Calculated properties

TiV3C2As2 (P3m1) | r2SCAN meta-GGA | formation energy per atom -0.73 eV per atom
Ag12InAl11Se12S12 (P1) | r2SCANh | formation energy per atom -0.84 eV per atom
Y3IrO6 (R-3) | r2SCANh | formation energy per atom -3.08 eV per atom
TaTe5 (Cmcm) | r2SCAN+rVV10 | formation energy per atom -0.18 eV per atom
YPtSb (F-43m) | r2SCANh | formation energy per atom -1.44 eV per atom
Ho2CdGe2 (P4/mbm) | r2SCAN meta-GGA | formation energy per atom -0.81 eV per atom
Cd5TeSe4 (P3m1) | r2SCAN+rVV10 | formation energy per atom -0.67 eV per atom
Cu3MnTe4 (P-43m) | r2SCAN meta-GGA | formation energy per atom -0.19 eV per atom
Sr4LaO(BO3)3 (Cm) | r2SCAN meta-GGA | formation energy per atom -3.17 eV per atom
K3Tl(TeO3)2 (P3) | r2SCAN+rVV10 | formation energy per atom -1.51 eV per atom
La2ZnO4 (Pnma) | r2SCAN meta-GGA | formation energy per atom -3.06 eV per atom
TiVGaC (P-3m1) | r2SCAN meta-GGA | formation energy per atom -0.71 eV per atom